formula & space group & case & functional & remark & result & measured \\
\hline
Pb3BrI5 & P3m1 & Te substituting for I (site 1 of 5), 1 in 20 & optB88-vdW & doubtful: it includes the strain energy of another functional's geometry & substitution energy 2.1 eV & - \\
HfO2 & Pca21 & - & r²SCAN & - & calculated band gap 4.9 eV & HfO2 (phase not stated): band gap 5.6 eV \\
B2 CoFe & Pm$\bar{3}$m, cubic & (110) face, t$_{film}$ = 12.1 Å & GGA-PBE & - & spin polarisation near the Fermi level -52.82 %; largest spin moment on one atom 2.907 μB & - \\
MoSeTe & P$\bar{6}$m2, hexagonal & neutral Se-on-Te antisite defect, 24-atom supercell & rVV10 & - & calculated widest gap near the Fermi level 0.538 eV; calculated gap between filled and empty levels 0.538 eV & - \\
SnPb2SiCGe3 & Amm2 & - & GGA-PBEsol & - & density of states within about 0.4 eV of the Fermi level 0.188 states/eV per atom; energy of mixing from SnSi3CGe3 and SnPb3CGe3 in the Amm2 structure 11.26 meV/atom & - \\
MgZn3O4 & P3m1 & (11-20) surface, 6.6 Å film & PBE+D3 & doubtful: it includes the strain energy of another functional's geometry & surface energy 1.3 J/m2 & - \\
C$_{2}$ScV & R$\bar{3}$m, rhombohedral & (11$\bar{2}$0) face, t$_{film}$ = 4.6 Å & GGA-PBE & - & surface energy 2.7 J/m2 & - \\
Ge & P6$_{3}$/mmc, hexagonal & (0001) face, t$_{film}$ = 12.0 Å & vdW-DF2 & doubtful & density of states within about 0.2 eV of the Fermi level 0.452 states/eV per atom & - \\
1T-PtSe$_{2}$ & P$\bar{3}$m1, trigonal & 2D form, 4-layer slab & GGA-PBE & doubtful & work function 4.7 eV & - \\
Cl$_{6}$NiTi & R3, rhombohedral & 2D form, 1 layer thick & GGA-PBEsol & - & electron affinity 5.6 eV & - \\
Hg$_{2}$SeTe & P$\bar{4}$m2, tetragonal & - & GGA-PBEsol & - & highest zone-centre vibration of the computed cell 160.2 cm⁻¹; energy of mixing from HgTe and HgSe in the F-43m structure 10.46 meV/atom & - \\
Ga3AsSb2 & Cm & In substituting for Ga (next to 2 As and 2 Sb), 1 in 15 & PBEsol+D3 & doubtful: it includes the strain energy of another functional's geometry & substitution energy 0.1 eV & - \\
BiSbSeTe2 & R3m & sheet, 3 layers & RPBE+D3 & - & calculated band gap 0.4 eV & - \\
CCrMoN & P3m1, trigonal & - & SevenNet-l3i5 (machine-learned potential) & - & elastic constant C11 598.8 GPa; elastic constant C12 344.0 GPa; elastic constant C13 377.9 GPa; elastic constant C33 927.9 GPa; elastic constant C44 -56.29 GPa & - \\
Al$_{4}$As$_{5}$Ga & Cm, monoclinic & (010) face, t$_{film}$ = 4.0 Å & r²SCAN & - & mean distance to the nearest neighbour 2.384 Å; distance between the film's outermost nuclei 2.471 Å; shortest distance between two atoms 2.381 Å & - \\
rhombohedral Bi & - & (11$\bar{2}$0) face, t$_{film}$ = 9.2 Å & optB88-vdW & - & work function 4.1 eV & Bi (R-3m): work function 4.4 eV (average over several experimental determinations) \\
AlGa$_{4}$InP$_{6}$ & P1, triclinic & neutral In self-interstitial, relative to the pure elements, supercell of 24 atoms & PW91 & doubtful: it includes the strain energy of another functional's geometry & formation energy 3.7 eV & - \\
NbWS3Se & P3m1 & Ta substituting for W, 1 in 4 & rev-vdW-DF2 & doubtful & density of states within about 0.4 eV of the Fermi level 0.500 states/eV per atom & - \\
NbTi & I4$_{1}$/amd, tetragonal & (110) face, t$_{film}$ = 4.6 Å & GGA-PBE & - & calculated band gap 0.0 eV & - \\
In2GaAlO6 & R3 & neutral O vacancy (next to 1 Al and 1 Ga), 40-atom cell, from the pure elements & DFT-LDA & doubtful: it includes the strain energy of another functional's geometry & formation energy 5.3 eV & - \\
graphite (C) & P63/mmc & P substituting for C (site 1 of 2), 1 in 36 & rev-vdW-DF2 & - & lattice constant a 2.485 Å; lattice constant c 6.907 Å; mean distance from the doped site to its 3 nearest neighbours 1.706 Å; change in volume per atom 6.168 % & - \\
Cd$_{2}$SSe & Pmn2$_{1}$, orthorhombic & - & HSE06@PBE & - & calculated band gap 1.8 eV & - \\
LiMg2Pt & Fm-3m & - & GGA-PBEsol & - & lattice constant a 6.366 Å; density 6.454 g/cm³; mean distance to the nearest neighbour 2.756 Å; shortest distance between two atoms 2.756 Å & - \\
AgAs$_{2}$CuS$_{2}$ & Pmn2$_{1}$, orthorhombic & (100) face, t$_{film}$ = 5.8 Å & GGA-PBE & - & electron affinity 3.9 eV & - \\